Calculated properties

We ran HSE on Cd₅Hg₂S₆Se (Imm2, orthorhombic) and found that its calculated largest energy gap near the Fermi level is 1.183 eV and its calculated energy gap between occupied and unoccupied states is 1.183 eV.